[LDA] Ga2TeSe, sheet (remark: doubtful): electron affinity χ = 3.91 eV